clean Si(100)-p(2×2) with buckled dimers vs. amorphous SiO2 with 4.1 OH/nm², initial uptake of BCl3 with no inhibitor, P_prec = 10 Pa by transition-state theory on r2SCAN+rVV10 (no better than guessing on published processes) (remark: this method missed its lab check on sticking probabilities; first steps on ideal surfaces, not a film's selectivity; one patch of a glass that a learned potential made; the limits are for a further step that takes 1 s or no time; the slab has a lower form; this approach missed its lab check on selectivity; uptake on bare Si may be too high) -> lower bound of the common logarithm of the bare Si to SiO2 uptake-rate ratio at T = 500 °C -0.5, lower bound of the common logarithm of the bare Si to SiO2 uptake-rate ratio at T = 600 °C -1.8, upper limit of the log10 uptake rate ratio, bare Si vs. SiO2, at 500 °C 0.9, upper limit of the log10 uptake rate ratio, bare Si vs. SiO2, at 600 °C 1.2